r²SCAN gives SrPd₂Ga [#59] a density of states N(E) averaged over approximately E_F ± 0.4 eV of 0.331 states/eV per atom.

r2SCAN+SOC predicts that Hf2Ti4In2C [I4/mmm] has a density of states N(E) averaged over approximately E_F ± 0.4 eV of 0.915 states/eV per atom.

rVV10 gives Ta substituting for Pu in PuNiGa [P31m] (1 in 9) (remark: not the ground state) a density of states N(E) averaged over approximately E_F ± 0.4 eV of 1.799 states/eV per atom, a spin polarization ratio near the Fermi energy of 68.80 %, a M_tot per cell of 38.93 Bohr magnetons and a maximum spin magnetic moment on a single atom of 4.930 Bohr magnetons.

HSE06 gives La₄SbTe₃ [#12] a density of states N(E) averaged over approximately E_F ± 0.4 eV of 0.446 states/eV per atom.

GGA-PBEsol predicts that a Nb dopant on a vanadium site (next to 8 V) in V₇Ru [#229] (1 in 28) has a density of states N(E) averaged over approximately E_F ± 0.4 eV of 1.258 states/eV per atom.

rev-vdW-DF2 gives a Lu dopant on a Pd site in δ-Pd₂Al₃ (1 in 12) a density of states N(E) averaged over approximately E_F ± 0.4 eV of 0.249 states/eV per atom.

GGA-PBEsol predicts that a neutral C vacancy defect in Zr₄CuC₂N [#166] (32-atom cell) (remark: doubtful: the cells may differ in a second way, such as a distortion that only some of them made, so their differences needn't come from the stated change) has a density of states N(E) averaged over approximately E_F ± 0.4 eV of 0.515 states/eV per atom.

r²SCAN gives W6CoRh5 [P1] a density of states N(E) averaged over approximately E_F ± 0.4 eV of 0.746 states/eV per atom.

HSE06+D3(BJ) gives a neutral W vacancy defect (6-fold site) in Ta₂W₂S₇Te [#1] (24-atom cell) (remark: doubtful: the cell, or its vacuum, may be too small for this result) a density of states N(E) averaged over approximately E_F ± 0.4 eV of 0.213 states/eV per atom.

r²SCAN predicts that a neutral Yb vacancy defect in MgCu2-type YbFe₂ (24-atom cell) (remark: doubtful) has a density of states N(E) averaged over approximately E_F ± 0.4 eV of 1.973 states/eV per atom.

HSE06 predicts that a S dopant on an O site (next to 2 Ta) in Ba₂FeTaO₆ [#123] (1 in 24) (remark: not the ground state) has a density of states N(E) averaged over approximately E_F ± 0.4 eV of 0.000 states/eV per atom and a maximum spin magnetic moment on a single atom of 4.075 Bohr magnetons.

HSE06 predicts that a neutral Ga interstitial in Mg2HfGa5 [P-1] (32-atom cell) (remark: doubtful) has a density of states N(E) averaged over approximately E_F ± 0.4 eV of 0.287 states/eV per atom.

HSE06 predicts that HfTi₅N₄ [#2] has a density of states N(E) averaged over approximately E_F ± 0.4 eV of 0.370 states/eV per atom.

HISS predicts that a neutral Ga interstitial in CaGa₂Al [#62] (32-atom cell) has a density of states N(E) averaged over approximately E_F ± 0.4 eV of 0.186 states/eV per atom.

r2SCAN+SOC gives a Ta dopant on a Zr site in ZrIr₂In [#123] (1 in 8) a density of states N(E) averaged over approximately E_F ± 0.4 eV of 0.391 states/eV per atom.

r²SCAN predicts that a Sn dopant on an Al site in MgCu2-type LaAl₂ (1 in 32) has a density of states N(E) averaged over approximately E_F ± 0.4 eV of 0.509 states/eV per atom.

r²SCAN predicts that an As dopant on a Si site (site 2 of 2) in Ca₂AgSi₃ [#69] (1 in 12) has a density of states N(E) averaged over approximately E_F ± 0.4 eV of 0.232 states/eV per atom.

GGA-PBEsol predicts that a Sc dopant on an Y site in YB₆ [#221] (1 in 4) has a density of states N(E) averaged over approximately E_F ± 0.4 eV of 0.134 states/eV per atom.

r2SCAN+SOC predicts that neutral Te on the Ti site (next to 6 Se) in Hf₃Ti₂Se₉Te [#156] (45-atom cell) has a density of states N(E) averaged over approximately E_F ± 0.4 eV of 0.213 states/eV per atom.

HSE06 gives a P dopant on an As site in Cu₃AsS₄ [#121] (1 in 4) (remark: doubtful: the average over energy may be far from the value at the Fermi level itself, and can even change the other way) a density of states N(E) averaged over approximately E_F ± 0.4 eV of 0.010 states/eV per atom.

HSE06 gives TiNi₇ [#225] (remark: doubtful: the cells may be in different spin or electronic states, so their differences needn't come from the stated change) a density of states N(E) averaged over approximately E_F ± 0.4 eV of 0.436 states/eV per atom and a spin polarization ratio near the Fermi energy of -37.18 %.

OFR2 predicts that a Pb dopant on a Hf site in Hf₆CN [#163] (1 in 24) has a density of states N(E) averaged over approximately E_F ± 0.4 eV of 0.666 states/eV per atom.

mTASK predicts that a neutral N interstitial defect in SrMgAlSn₂ [#119] (45-atom cell) has a density of states N(E) averaged over approximately E_F ± 0.4 eV of 0.268 states/eV per atom.

LDA predicts that ScTi₂Al₄ [#139] has a density of states N(E) averaged over approximately E_F ± 0.4 eV of 0.917 states/eV per atom.

PBEsol+D3(BJ) gives Pb substituting for Mg (12-fold site) in SrMg6Zn4 [P-6m2] (1 in 18) a density of states N(E) averaged over approximately E_F ± 0.4 eV of 0.369 states/eV per atom.

In the lab, MnPd (P4/mmm) shows an ordered moment of 4.4 μB (for Mn, neutron diffraction). HSE06 predicts that B2 MnPd has a density of states N(E) averaged over approximately E_F ± 0.4 eV of 0.373 states/eV per atom and a maximum spin magnetic moment on a single atom of 4.527 Bohr magnetons.

r2SCAN+D3(BJ) gives a neutral Se interstitial in ZrReSe₄ [#2] (36-atom cell) a density of states N(E) averaged over approximately E_F ± 0.4 eV of 0.377 states/eV per atom.

optB86b-vdW+SOC predicts that Ti₃VS₈ [#71] has a density of states N(E) averaged over approximately E_F ± 0.4 eV of 0.449 states/eV per atom, a maximum spin magnetic moment on a single atom of 0.828 Bohr magnetons and a maximum absolute site-resolved orbital moment m_orb of 0.019 Bohr magnetons.

SOGGA gives a neutral Ga vacancy in ZrCuGa [Imm2] (24-atom cell) a density of states N(E) averaged over approximately E_F ± 0.4 eV of 0.736 states/eV per atom.

TASK gives Pd₃NiSi₂Ge₂ [#6] a density of states N(E) averaged over approximately E_F ± 0.4 eV of 0.271 states/eV per atom.

LDA gives TiMo₃Se₃Te₅ [#1] a density of states N(E) averaged over approximately E_F ± 0.4 eV of 0.468 states/eV per atom.

GGA-PBEsol predicts that a Sc dopant on a Pt site in PtCu₃ [#221] (1 in 8) has a density of states N(E) averaged over approximately E_F ± 0.4 eV of 0.405 states/eV per atom.